Within PET-OMat-S (machine-learned potential), Li2ClI(11-20) (R-3m) (4.0 Å film) is found to have a surface energy of 0.06 J/m².